formula; case; theory; remark; result
a-In-Zn-O (cation ratio In:Zn = 5:1); "O atom (neighbours In at 2.10 Å (which has 5 O), In at 2.11 Å (5 O), In at 2.14 Å (5 O); 1.68 Å from the defect) at an O vacancy (charge +2; the missing O was bonded to 3 In and 1 Zn; nearest metals In at 2.2 Å, In at 2.3 Å, Zn at 2.7 Å, In at 2.7 Å and In at 3.4 Å)"; r²SCAN ΔSCF; "not checked against measurements; a learned potential made the glass; without the cell's charged background, about 0.2 eV higher per unit of positive charge"; ΔE_B(O 1s) with respect to the pristine-film O average 0.20 eV
CHC* dissociation into CH* and C* on Rh(100); -; rev-vdW-DF2; not checked against measurements; reaction energy relative to isolated adsorbed species, without coadsorbate interactions -0.84 eV
amorphous In-Ga-Zn-O (In:Ga:Zn = 5:1:3); "O atom (bonded to 4 In; 3.09 Å from the defect) at an O vacancy holding two H (charge 0; as two H on metals; the missing O was bonded to 2 In and 2 Zn; nearest metals In at 2.1 Å, Zn at 2.3 Å, In at 2.4 Å, Zn at 2.6 Å and Zn at 3.7 Å)"; r2SCAN; "not checked against measurements; a learned potential made the glass; with the core hole its sign may differ"; "initial-state O 1s binding energy relative to the average for oxygen in the defect-free film 0.11 eV; O 1s binding energy shift in the initial-state approximation, relative to the same atom without the defect -0.10 eV"
gas-phase protolysis Ni(tmeda)Cl2 + (CH3)2NNH2 → Ni(CH3N(CH3)NH)(tmeda)Cl + HCl; tmeda: tetramethylethylenediamine; collision-limit rate theory on PW6B95-D3(BJ)//ωB97X-D3(BJ); "the same calculation in ωB97M-V missed its lab check on rates; no saddle was found, and the real rate may be far lower; a ground state's spin is unsure"; "log10 of the upper-bound bimolecular rate constant in cm³/(molecule·s) at 100 °C (high-pressure limit) -29.2; log10 of the upper-bound bimolecular rate constant in cm³/(molecule·s) at 200 °C (high-pressure limit) -25.4; log10 of the upper-bound bimolecular rate constant in cm³/(molecule·s) at 300 °C (high-pressure limit) -22.9; log10 of the upper-bound bimolecular rate constant in cm³/(molecule·s) at 400 °C (high-pressure limit) -21.1"